DFT results

Task: estimate the r²SCAN result for a-In-Ga-Zn-O (In:Ga:Zn = 10:1:1) containing an H_i defect (remark: a learned potential made the glass; the activation energy is too high, to judge by measurements).
Answer: std. dev. over samples of the long-range hopping barrier from the deepest site, charge +1 0.15 eV

Q: What does HISS give for an O vacancy in amorphous In2O3 (remark: a learned potential made the glass; not checked against measurements)?
A: The std. dev. over samples of the long-range hopping barrier from the deepest site, charge +2 is 0.23 eV.